cubic ZnSe in #216, 90° partial dislocation of Shockley type, Burgers vector 1/6⟨112⟩, line along ⟨110⟩, glide plane (111), core structure: glide set, unreconstructed, dipole array with cores 19 Å apart by r²SCAN (remark: not checked against measurements) -> smallest bond angle (at the Se core) 98 degrees, largest bond angle (at the Se core) 120 degrees, lowest change in an atom's Voronoi volume from the bulk (at the Se core) -3.2 %, highest change in an atom's Voronoi volume from the bulk (at the Se core) 7.2 %